formula & symmetry & case & functional & remark & result \\
\hline
Ti5Si3 & P63/mcm & Hf on Si's site, rich limits set by the pure elements or spontaneous vacancies, ignoring other compounds & optB86b-vdW on r2SCAN geometries & not checked against measurements & Hf impurity formation energy in the Ti-rich limit, referenced to bulk Hf 1.77 eV; Hf impurity formation energy in the Si-rich limit, referenced to bulk Hf 3.84 eV \\
IrSi & No. 62 & substitutional In on the Si site (InSi) & RPBE on r2SCAN geometries & not checked against measurements & solution energy of In relative to bulk In and bulk Si 2.03 eV \\